Computed values

Lu3BN (R-3m)
functional: DFT-r2SCAN
ρ: 10.54 g cm⁻³
formation energy with respect to competing phases: 99 meV/atom
cohesive energy E_c: 5.75 eV atom⁻¹
density of states at the Fermi energy: 0.52 per eV per atom